crystal & space group & case & functional & remark & result \\
\hline
CoP3 & Im-3 & -0.75% biaxial strain in the (111) plane & LDA & doubtful & density of states within about 0.4 eV of the Fermi level 0.055 states/eV per atom \\
S$_7$SeSn$_2$W$_2$ & Cm, #8 & - & rev-vdW-DF2 & - & formation energy -0.42 eV per atom \\
SnSiO4 & C2 & +1.5% biaxial strain in the (100) plane & HSE06@PBE & - & computed smallest direct gap 4.063 eV \\
Be$_3$Ga & P-6m2, #187 & - & LDA+SOC & - & density of states within about 0.2 eV of the Fermi level 0.201 states/eV per atom \\
C15 TaV2 & Fd-3m & - & PW91 & - & density of states within about 0.2 eV of the Fermi level 1.353 states/eV per atom \\
alpha-NaO$_3$V & - & - & PBE & - & shortest distance from Na to its first shell of neighbours 2.375 Å; longest distance from Na to its first shell of neighbours 2.691 Å \\
MgSnN2 & R3m & - & PET-OMAD-S (machine-learned potential) & - & volume 14.1 Å³ per atom \\
C$_2$SiZr & P3m1, #156 & - & PBEsol & - & electron effective mass 0.50 electron masses \\